DFT results

We ran DFT (r2SCAN) on orthorhombic Li1 Np2 O8 V1 in Cmmm and found that its abs(m_spin) on Np (SOC) is 1.21 Bohr magnetons, its abs(m_spin) on V (SOC) is 0.88 Bohr magnetons and its net spin magnetic moment including spin–orbit interaction is 3.78 μB per formula unit.
When triclinic Np1 O8 Pu1 Y2 in P-1 is calculated with r2SCAN+U, the abs(m_spin) on Np (SOC) is 1.71 Bohr magnetons, the abs(m_spin) on Pu (SOC) is 2.75 Bohr magnetons and the net spin magnetic moment including spin–orbit interaction is 4.77 μB per formula unit.
We ran DFT (r2SCAN) on Ba2AgTaO6 in Fm-3m and found that its abs(m_spin) on Ag (SOC) is 0.64 Bohr magnetons.
We ran DFT (r2SCAN) on tetragonal La1 Nb1 Sn1 in P4/nmm and found that its abs(m_spin) on La (SOC) is 0.24 Bohr magnetons and its net spin magnetic moment including spin–orbit interaction is 0.63 μB per formula unit.